Calculated properties

Task: estimate the r2SCAN+rVV10 result for the band of the Si-Si stretch of Si bonded to two Cl and two Si (mixed with the motion of the slab's own bonds; the lower in wavenumber of 2 such; one mode per cell) at the reacting site after the step SiCl2(g) → SiCl2* (at the two atoms of one dimer (bare Si and bare Si)) on clean Si(001)-2×1 (2.4 nm² cell) (remark: the product may have lower forms).
Answer: mean length of the stretching bonds 2.314 Å and Cartesian force constant between the bond's two atoms (along the bond) 8.8 eV/Å²

Task: estimate the r2SCAN+rVV10 result for the band of the antisymmetric Hf-Cl stretch of Cl bonded to Hf (one mode per cell) at the reacting site before the step O-H* + O-HfCl3* → (O)2HfCl2* + HCl (earlier: HfCl4 binds at O-H and loses Cl as HCl) on a-SiO2 surface at a coverage of 4.1 OH/nm² (cell covering 1.5 square nanometres) (remark: one small patch, and a learned potential made the glass).
Answer: mean length of the stretching bonds 2.389 Å and Cartesian force constant between the bond's two atoms (along the bond) 10.0 eV/Å²